DFT results

Within transition-state theory on r2SCAN+rVV10, bis(cyclopentadienyl)cobalt adsorbed on a full inhibitor layer of butanethiol (bound by BuSH → C4H9S* + ½ H2; 5.7 per nm²), less one molecule per cell, on clean (0001) facet of Ru (in-plane cell area 1.57 nm², pressure of the gas 10 Pa) (remark: not checked against measurements; with estimated vibrations) is found to have a log10(θ) at adsorption-desorption equilibrium for the intact molecule, 250 °C, reactions ignored of -8.2.

Within transition-state theory on ωB97M-V//r2SCAN+rVV10, tricarbonyl(trimethylenemethane)ruthenium adsorbed on a full inhibitor layer of (dimethylamino)trimethylsilane (bound by SiMe3(NMe2) + H* → SiC3H9* + C2H7N; 3.1 per nm²) on hydroxylated monoclinic HfO$_{2}$($\bar{1}$11) surface with 2.3 terminal and 2.3 bridging OH groups per nm² (in-plane cell area 1.31 nm², pressure of the gas 10 Pa) (remark: not checked against measurements; with estimated vibrations) is found to have a log10(θ) at adsorption-desorption equilibrium for the intact molecule, 250 °C, reactions ignored of -9.8.